Computed values

Compound	Case	Method	Mean distance from S to 4 C neighbours (for the defect's S) [Å]
4H-SiC	S at the Si position (SSi), 4H structure, net charge +2, C3v-symmetric geometry	PBEsol at r²SCAN's lattice	1.792